Calculated properties

An isolated Ne solute atom in Hf2InN (P63/mmc, #194) was studied in r2SCAN, where its E_sol(Ne_N) equals 6.36 eV, its heat of solution of neon on the nitrogen sublattice at the solubility limit equals 6.36 eV and its volume change per Ne atom substituting for N equals 15.1 Å3.